With r²SCAN+rVV10, we obtain for the 121Sb Mössbauer spectrum of Sb2TeS2 [C2/m] a mean isomer shift against InSb of -5.13 mm/s. With r2SCAN, we obtain for Ca6N3I2Br [P-3m1] a mean Bader basin volume (Ca) of 13.6 Å³, a mean Bader basin volume (N) of 22.7 Å³, a mean Bader basin volume (I) of 39.8 Å³ and a mean Bader basin volume (Br) of 34.0 Å³. With r²SCAN+rVV10, we obtain for La2SnBi6 [C2/m] a width of hyperbolic range of 0.00 eV and a mean interband ε2 from 800 to 2500 nm of 50. With r2SCAN, we obtain for SrMgPdGe2 [I-4m2] an electrons per atom (filled shells, Pd 4d) of 9.4, a band centre from the Fermi level (filled shells, Pd 4d) of -2.92 eV, an electrons per atom (filled shells, Ge 4s) of 1.6, a band centre from the Fermi level (filled shells, Ge 4s) of -8.50 eV, an electrons per atom (filled shells, Ge 4p) of 3.5 and a band centre from the Fermi level (filled shells, Ge 4p) of -2.39 eV.